First-principles data

| Formula | Symmetry | Method | Result |
|---|---|---|---|
| BaSnSeS | P6₃mc | r2SCAN+rVV10 | ab-plane hole mass 0.23 m_e; c-axis hole effective mass 0.21 m_e |
| LiSi₂As₃ | Cc | DFT (r2SCAN) | hole effective mass at 9° from the normal to the ab plane 0.16 m_e; hole effective mass along b 0.99 m_e; mh at 9° to [100] 2.5 m_e |
| RaTcO₃ | P6₃/mmc | DFT (r2SCAN) | ab-plane hole mass 4.8 m_e; c-axis hole effective mass 3.5 m_e |
| BiNbF₁₀ | P1̄ | r2SCAN+rVV10 | hole mass along the a-axis 2.8 m_e; mh* (2° from b*) 22 m_e |